Simulation summary

Ru in P6<sub>3</sub>/mmc, #194, fully relaxed (10-10)[0001] shear deformation
functional: RPBE
true shear stress τ at γ = 14%: 16.9 GPa
true shear stress τ at γ = 14.9%: 16.3 GPa
true shear stress τ at γ = 15.8%: 14.9 GPa
true shear stress τ at γ = 17.5%: 9.31 GPa